Simulation summary

Compound  System  Method  Remark  Result
aqueous cleavage of the Si-Si bond of SiH(OSiH3)2-SiH3 (a cluster model of silicon's native oxide) by HF2⁻ with NH4⁺  explicit solvation by 3 extra waters, 1 molar etchant in preassociated form, associative channel  PBE0-D3(BJ)/SMD//B3LYP-D4  this method missed its lab check; the change with temperature is unreliable; B3LYP-D4 and ωB97M-V disagree, so the saddle may be misplaced  log10 of the Eyring rate constant per bond (s⁻¹) at 80 °C and 1 M preassociated etchant -0.3
aqueous In-O scission with HCl as the etching species (In(OH)F(H2O)-OIn(OH)2(H2O) cluster for In2O3)  explicit solvation by 3 extra waters, 1 molar etchant in preassociated form, bond from metal to entering group formed first  ωB97M-V/C-PCM//B3LYP-D4  this method missed its lab check; the change with temperature is unreliable; the metal has fewer neighbors than in many solids, so may react far more easily than its film; the metal may hold too few waters; ωB97M-V's barriers on metals are below measured ones; forms with a further bridge, which can be much lower, were left out  log10 of the Eyring rate constant per bond (s⁻¹) at 80 °C and 1 M preassociated etchant 6.2
the aqueous cleavage of the Si-N bond of SiF3-NHBH2 (a cluster model of SiBN) by acid hydrolysis with H3O⁺  3 further explicit waters, etchant at 1 mol/L, associative path  r2SCAN-D4/SMD//B3LYP-D4  this method missed its lab check; the change with temperature is unreliable; probably too high, as the hydronium must stay beside the bond; ωB97M-V's Si-N barriers are far below those from measured etch rates  log10(k_Eyring/s⁻¹) per bond at 80 °C with 1 mol/L etchant -1.8; log10(k_Eyring/s⁻¹) per bond at 160 °C with 1 mol/L etchant -0.8
OH⁻ attack on a NbO(OH)2-ONbO(OH)2 cluster representing Nb2O5 with Nb–O bond rupture in aqueous medium  3 extra explicit H2O, [etchant] = 1 M, hydrolysis pathway  PBE0-D3(BJ)/SMD//B3LYP-D4  this method missed its lab check; the change with temperature is unreliable; rough, as its top isn't a saddle; the metal has fewer neighbors than in many solids, so may react far more easily than its film; the metal may hold too few waters; ωB97M-V's barriers on metals are below measured ones; forms with a further bridge, which can be much lower, were left out  log10(k_Eyring/s⁻¹) per bond at 80 °C with 1 mol/L etchant 8.2
Si-O bond breaking by H2F3⁻ in the water-solvated Si(OSiH3)(CH3)2-OSiH3 cluster model of a low-permittivity organosilicate  3 additional explicit water molecules, 1 M etchant, associative mechanism  LC-ωPBE-D3(BJ)/SMD//B3LYP-D4  this method missed its lab check; the change with temperature is unreliable; a lower path may exist  log10(k_Eyring/s⁻¹) per bond at 80 °C with 1 mol/L etchant -0.1
aqueous Sn-O scission with HF as the etching species (Sn(OH)3-OSn(OH)3 cluster for SnO2)  6 additional explicit water molecules, 1 M etchant, pathway in which the metal first binds the incoming group  ωB97M-V/C-PCM//B3LYP-D4  this method missed its lab check; the change with temperature is unreliable; the vibrations don't confirm a saddle; the metal has fewer neighbors than in many solids, so may react far more easily than its film; the metal may hold too few waters; ωB97M-V's barriers on metals are below measured ones; forms with a further bridge, which can be much lower, were left out  log10(k_Eyring/s⁻¹) per bond at 80 °C with 1 mol/L etchant 4.0
the aqueous cleavage of the Ge-O bond of Ge(GeH3)(OH)2-OGeH3 (a cluster model of germanium's native oxide) by acid hydrolysis with H3O⁺  3 further explicit waters, etchant at 1 mol/L, associative path  PBE0-D3(BJ)/SMD//B3LYP-D4  this method missed its lab check; the change with temperature is unreliable; probably too high, as the hydronium must stay beside the bond  log10(k_Eyring/s⁻¹) per bond at 80 °C with 1 mol/L etchant 4.7; log10(k_Eyring/s⁻¹) per bond at 160 °C with 1 mol/L etchant 4.3
the aqueous cleavage of the Si-O bond of Si(OH)3-OSi(CH3)3 (a cluster model of a silylated oxide or low-k film) by HF2⁻  3 further explicit waters, etchant at 1 mol/L, associative path  PBE0-D3(BJ)/SMD//B3LYP-D4  this method missed its lab check; the change with temperature is unreliable  log10(k_Eyring/s⁻¹) per bond at 80 °C with 1 mol/L etchant -2.0
aqueous cleavage of the Si-O bond of Si(OSiH3)3-OH (a cluster model of SiO2) by OH⁻ with N(CH3)4⁺  explicit solvation by 3 extra waters, 1 molar etchant in preassociated form, associative channel  ωB97M-V/C-PCM//B3LYP-D4  this method missed its lab check; the change with temperature is unreliable  log10 of the Eyring rate constant per bond (s⁻¹) at 80 °C and 1 M preassociated etchant 2.6
the aqueous cleavage of the Si-O bond of Si(CH3)(OH)2-OSiH3 (a cluster model of a low-k organosilicate) by F⁻  6 further explicit waters, etchant at 1 mol/L, associative path  LC-ωPBE-D3(BJ)/SMD//B3LYP-D4  this method missed its lab check; the change with temperature is unreliable  log10(k_Eyring/s⁻¹) per bond at 80 °C with 1 mol/L etchant 1.5
Ge–Si oxidation by ClO⁻(aq) in SiGe modeled as the GeH2(OH)-SiH3 cluster  extra explicit H2O: 3, etchant: 1 mol/L, reaction type: multistep oxidation  PBE0-D3(BJ)/SMD//B3LYP-D4  this method missed its lab check; the change with temperature is unreliable; only the oxidant's O transfer was searched, and its Cl transfer may be much faster; ωB97M-V's barriers for Ge and SiGe are far above those from measured etch rates  log10(k_Eyring/s⁻¹) per bond at 80 °C with 1 mol/L etchant 4.2
aqueous Mo-O scission with H3PO4 as the etching species (MoO2(OH)-OMoO2OH cluster for MoO3)  3 additional explicit water molecules, 1 M etchant, pathway in which the metal first binds the incoming group  ωB97M-V/C-PCM//B3LYP-D4  this method missed its lab check; the change with temperature is unreliable; the metal has fewer neighbors than in many solids, so may react far more easily than its film; the metal may hold too few waters; ωB97M-V's barriers on metals are below measured ones; forms with a further bridge, which can be much lower, were left out  log10(k_Eyring/s⁻¹) per bond at 80 °C with 1 mol/L etchant 6.4; log10(k_Eyring/s⁻¹) per bond at 160 °C with 1 mol/L etchant 7.7
OH⁻ attack on a Si(OH)F2-GeH3 cluster representing SiGe with Si–Ge bond rupture in aqueous medium  3 additional explicit water molecules, 1 M etchant, associative mechanism  PBE0-D3(BJ)/SMD//B3LYP-D4  this method missed its lab check; the change with temperature is unreliable; ωB97M-V's barriers for Ge and SiGe are far above those from measured etch rates  log10(k_Eyring/s⁻¹) per bond at 80 °C with 1 mol/L etchant 5.6
aqueous Ge-O scission with F⁻ as the etching species (Ge(OH)3-OGe(OH)3 cluster for GeO2)  1 extra explicit H2O, 1 M etchant, associative mechanism  ωB97M-V/C-PCM//B3LYP-D4  this method missed its lab check; the change with temperature is unreliable; with so few waters the barrier may be far off  log10(k_Eyring/s⁻¹) per bond at 80 °C with 1 mol/L etchant 3.5
Si-Si oxidation in the SiH2(SiH3)-SiH3 silicon cluster model by H2O2(aq)  extra explicit H2O: 4, etchant: 1 mol/L, reaction type: multistep oxidation  PBE0-D3(BJ)/SMD//B3LYP-D4  this method missed its lab check; the change with temperature is unreliable  log10(k_Eyring/s⁻¹) per bond at 80 °C with 1 mol/L etchant -4.7
the aqueous oxidation of the Si-Si bond of SiHF-Si on an edge of a ten-atom cage cut from silicon and capped with H, as on a (100) face (a cluster model of silicon) by peracetic acid with HF  3 further explicit waters, etchant at 1 mol/L, its parts already together, multistep oxidation  r2SCAN-D4/SMD//B3LYP-D4  this method missed its lab check; the change with temperature is unreliable  log10 of the Eyring rate constant per bond (s⁻¹) at 80 °C and 1 M preassociated etchant 5.1
the aqueous oxidation of the Si-H bond of SiF3-H by peracetic acid with HF  3 further explicit waters, etchant at 1 mol/L, its parts already together, multistep oxidation  ωB97M-V/C-PCM//B3LYP-D4  this method missed its lab check; the change with temperature is unreliable  log10 of the Eyring rate constant per bond (s⁻¹) at 80 °C and 1 M preassociated etchant -1.6
SiH2-Si bond along an edge of a ten-atom silicon cage with H caps, as on Si(100), under aqueous H2O2/F⁻ oxidation  3 more explicit waters, c(etchant) = 1 mol/L, etchant preassembled, oxidation in multiple steps  PBE0-D3(BJ)/SMD//B3LYP-D4  this method missed its lab check; the change with temperature is unreliable  log10 of the Eyring rate constant per bond (s⁻¹) at 80 °C and 1 M preassociated etchant -2.3
the aqueous cleavage of the Si-O bond of Si(CH3)2(OH)-OSiH3 (a cluster model of a low-k organosilicate) by HF with HCl  3 further explicit waters, etchant at 1 mol/L, its parts already together, associative path  LC-ωPBE-D3(BJ)/SMD//B3LYP-D4  this method missed its lab check; the change with temperature is unreliable  log10 of the Eyring rate constant per bond (s⁻¹) at 80 °C and 1 M preassociated etchant 1.9
the aqueous cleavage of the Si-O bond of Si(CH2OH)(OH)2-OSiH3 (a cluster model of a low-k film or a silane's monolayer) by HF  3 further explicit waters, etchant at 1 mol/L, associative path  r2SCAN-D4/SMD//B3LYP-D4  this method missed its lab check; the change with temperature is unreliable  log10(k_Eyring/s⁻¹) per bond at 80 °C with 1 mol/L etchant 5.3
GaCl2(H2O)–OGa(OH)2(H2O) + H2O (aqueous Ga–O cleavage, Ga2O3 cluster model)  neat H₂O, hydrolytic route, 3 added explicit H₂O  r2SCAN-D4/SMD//B3LYP-D4  this method missed its lab check; the change with temperature is unreliable; the metal has fewer neighbors than in many solids, so may react far more easily than its film; the metal may hold too few waters; ωB97M-V's barriers on metals are below measured ones; forms with a further bridge, which can be much lower, were left out  log10 of the Eyring rate constant per bond (s⁻¹) in pure water at 80 °C 8.2; log10 of the Eyring rate constant per bond (s⁻¹) in pure water at 160 °C 8.0
aqueous-phase Ti–O bond breaking by the HF2⁻ anion in titanium silicate modeled by the Ti(OSiH3)2(OH)-OSiH3 cluster  3 additional explicit water molecules, 1 M etchant, pathway in which the metal first binds the incoming group  LC-ωPBE-D3(BJ)/SMD//B3LYP-D4  this method missed its lab check; the change with temperature is unreliable; rough, as its top isn't a saddle; the metal has fewer neighbors than in many solids, so may react far more easily than its film; the metal may hold too few waters; ωB97M-V's barriers on metals are below measured ones; forms with a further bridge, which can be much lower, were left out  log10(k_Eyring/s⁻¹) per bond at 80 °C with 1 mol/L etchant 6.2
hydrolysis of Si-O in Si(OH)3-OH by water with NH3 assisting, in aqueous solution  3 additional explicit water molecules, 1 M etchant, associative mechanism  PBE0-D3(BJ)/SMD//B3LYP-D4  this method missed its lab check; the change with temperature is unreliable  log10(k_Eyring/s⁻¹) per bond at 80 °C with 1 mol/L etchant 1.8
the aqueous cleavage of the V-O bond of VO(OH)2-OVO(OH)2 (a cluster model of V2O5) by HCl  3 further explicit waters, etchant at 1 mol/L, its parts already together, a path on which the metal first binds the new group  ωB97M-V/SMD//B3LYP-D4  this method missed its lab check; the change with temperature is unreliable; the metal has fewer neighbors than in many solids, so may react far more easily than its film; the metal may hold too few waters; ωB97M-V's barriers on metals are below measured ones; forms with a further bridge, which can be much lower, were left out  log10 of the Eyring rate constant per bond (s⁻¹) at 80 °C and 1 M preassociated etchant 4.2
HCl-induced Hf–O bond scission in HfF3-OSi(OH)3 (a cluster representing hafnium silicate) in water  explicit solvation by 3 extra waters, 1 molar etchant in preassociated form, bond from metal to entering group formed first  r2SCAN-D4/SMD//B3LYP-D4  this method missed its lab check; the change with temperature is unreliable; the metal has fewer neighbors than in many solids, so may react far more easily than its film; the metal may hold too few waters; ωB97M-V's barriers on metals are below measured ones; forms with a further bridge, which can be much lower, were left out  log10 of the Eyring rate constant per bond (s⁻¹) at 80 °C and 1 M preassociated etchant 6.5
reaction of HF in water that breaks the Si-O bond of Si(CH2CH2CF3)(CH3)2-OSiH3 (cluster model of a silylated oxide or low-k film)  3 additional explicit water molecules, 1 M etchant, associative mechanism  r2SCAN-D4/SMD//B3LYP-D4  this method missed its lab check; the change with temperature is unreliable  log10(k_Eyring/s⁻¹) per bond at 80 °C with 1 mol/L etchant -3.9
reaction in which HO2⁻ in water oxidizes the silicon–silicon bond of the Si model cluster SiF3-SiH2OH  extra explicit H2O: 3, etchant: 1 mol/L, reaction type: multistep oxidation  ωB97M-V/C-PCM//B3LYP-D4  this method missed its lab check; the change with temperature is unreliable  log10(k_Eyring/s⁻¹) per bond at 80 °C with 1 mol/L etchant 2.7
aqueous Al-As scission with HBr as the etching species (Al(OH)2(H2O)-AsH2 cluster for AlAs)  3 additional explicit water molecules, 1 M preassociated etchant, direct pathway without adduct formation  ωB97M-V/C-PCM//B3LYP-D4  this method missed its lab check; the change with temperature is unreliable; the metal has fewer neighbors than in many solids, so may react far more easily than its film; the metal may hold too few waters; ωB97M-V's barriers on metals are below measured ones  log10 of the Eyring rate constant per bond (s⁻¹) at 80 °C and 1 M preassociated etchant 3.6
the aqueous cleavage of the Si-N bond of Si(OPO(OH)2)(OH)2-NHSiH3 (a cluster model of nitride in phosphoric acid) by HF2⁻ with NH4⁺  3 further explicit waters, etchant at 1 mol/L, its parts already together, associative path  LC-ωPBE-D3(BJ)/SMD//B3LYP-D4  this method missed its lab check; the change with temperature is unreliable; ωB97M-V's Si-N barriers are far below those from measured etch rates  log10 of the Eyring rate constant per bond (s⁻¹) at 80 °C and 1 M preassociated etchant 8.6
aqueous Si-O scission with HF as the etching species (SiF3-OSiH3 cluster for SiO2)  2 additional explicit water molecules, 1 M etchant, associative mechanism  LC-ωPBE-D3(BJ)/SMD//B3LYP-D4  this method missed its lab check; the change with temperature is unreliable  log10(k_Eyring/s⁻¹) per bond at 80 °C with 1 mol/L etchant 3.9
the aqueous cleavage of the Si-O bond of Si(SiH3)3-OH (a cluster model of silicon) by water (helped by H3PO4)  3 further explicit waters, etchant at 1 mol/L, direct path with no adduct  ωB97M-V/C-PCM//B3LYP-D4  this method missed its lab check; the change with temperature is unreliable  log10(k_Eyring/s⁻¹) per bond at 80 °C with 1 mol/L etchant -0.7; log10(k_Eyring/s⁻¹) per bond at 160 °C with 1 mol/L etchant -0.1
HF2⁻-driven scission of the Ge–O bond of Ge(GeH3)2(OH)–OGeH3, a cluster model of native germanium oxide, in aqueous solution  3 additional explicit water molecules, 1 M etchant, associative mechanism  r2SCAN-D4/SMD//B3LYP-D4  this method missed its lab check; the change with temperature is unreliable  log10(k_Eyring/s⁻¹) per bond at 80 °C with 1 mol/L etchant 5.3